* C2NTh3 [P-3m1]: r2SCAN, from the Fermi surface mean free-carrier plasma frequency ωpl 3.91 eV
* Al6GeNa [Cmcm]: r2SCAN+rVV10, from the Fermi surface mean free-carrier plasma frequency ωpl 6.02 eV
* Ge2N2Sr3 [P21/m]: PBEsol, from the Fermi surface mean free-carrier plasma frequency ωpl 2.26 eV
* B2Pd9Y3 [P4/mmm]: r2SCAN, from the Fermi surface mean free-carrier plasma frequency ωpl 3.08 eV
* Na2Au [I4/mcm]: r2SCAN, from the Fermi surface mean free-carrier plasma frequency ωpl 5.75 eV
* CaCuI [P-3m1]: r2SCAN, from the Fermi surface mean free-carrier plasma frequency ωpl 2.95 eV
* Ge2LaLi [Pnma]: r2SCAN, from the Fermi surface mean free-carrier plasma frequency ωpl 2.02 eV
* A15 SnZr3: r2SCAN, from the Fermi surface mean free-carrier plasma frequency ωpl 3.61 eV
* RbW4S8 [P-6m2]: r2SCAN+rVV10, from the Fermi surface mean free-carrier plasma frequency ωpl 1.86 eV
* CuHf2Te6 [Pm]: r2SCAN+rVV10, from the Fermi surface mean free-carrier plasma frequency ωpl 3.88 eV
* CTaW2 [I4/mmm]: r2SCAN, from the Fermi surface mean free-carrier plasma frequency ωpl 7.06 eV
* As2Cu4Na [R-3m]: r2SCAN+rVV10, from the Fermi surface mean free-carrier plasma frequency ωpl 4.21 eV
* NbNiTe5 [Cmcm]: r2SCAN+rVV10, from the Fermi surface mean free-carrier plasma frequency ωpl 2.95 eV
* BiLaLuO2 [Imma]: r2SCAN+rVV10, from the Fermi surface mean free-carrier plasma frequency ωpl 1.19 eV
* NZr6 [R-3]: r2SCAN, from the Fermi surface mean free-carrier plasma frequency ωpl 2.34 eV
* SbZr [Cmcm]: r2SCAN+rVV10, from the Fermi surface mean free-carrier plasma frequency ωpl 2.10 eV
* C2CrLa [Pnma]: r2SCAN, from the Fermi surface mean free-carrier plasma frequency ωpl 1.76 eV
* As2BaCuTi [I-4m2]: r2SCAN, from the Fermi surface mean free-carrier plasma frequency ωpl 2.17 eV
* C2TbW [Pnma]: r2SCAN, from the Fermi surface mean free-carrier plasma frequency ωpl 3.17 eV
* AlNi2 [P-3m1]: r2SCAN, from the Fermi surface mean free-carrier plasma frequency ωpl 5.60 eV
* Hf10In3Sb3 [P-62m]: r2SCAN, from the Fermi surface mean free-carrier plasma frequency ωpl 2.35 eV
* In4LaNi [Cmcm]: r2SCAN, from the Fermi surface mean free-carrier plasma frequency ωpl 4.14 eV
* Pd5HgSe [P4/mmm]: r2SCAN, from the Fermi surface mean free-carrier plasma frequency ωpl 2.97 eV
* MgSiSr [P4/nmm]: a sum over the Fermi surface (r2SCAN on LDA's structure, without spin-orbit coupling) mean free-carrier plasma frequency ωpl 0.79 eV, lowest Drude plasma frequency in any crystal direction 0.39 eV, plasma frequency maximized over polarization directions 0.93 eV, root-mean-square Fermi speed ⟨v_F²⟩^(1/2) 3.69 10⁵ m/s, resistivity–mean free path product 314.7 10⁻¹⁶ Ω m², resistivity–mean free path product along the most favorable axis 233.7 10⁻¹⁶ Ω m²
* GaNiZr [P-62m]: r2SCAN+rVV10, from the Fermi surface mean free-carrier plasma frequency ωpl 2.88 eV
* CaGe2Li [Pnma]: PBEsol, from the Fermi surface mean free-carrier plasma frequency ωpl 2.85 eV
* BIrLa [Cmce]: r2SCAN, from the Fermi surface mean free-carrier plasma frequency ωpl 2.58 eV
* Ag2Au2K3Se2 [P-3m1]: r2SCAN, from the Fermi surface mean free-carrier plasma frequency ωpl 2.53 eV
* BrNa3 [P4/nmm]: r2SCAN+rVV10, from the Fermi surface mean free-carrier plasma frequency ωpl 3.53 eV
* TiMoBC [Cmcm]: r2SCAN+rVV10, from the Fermi surface mean free-carrier plasma frequency ωpl 4.59 eV
* Pd3Pt3Ti2 [P63/mmc]: PBEsol, from the Fermi surface mean free-carrier plasma frequency ωpl 1.39 eV
* fluorite-type bismuth dioxide: r2SCAN, from the Fermi surface mean free-carrier plasma frequency ωpl 3.49 eV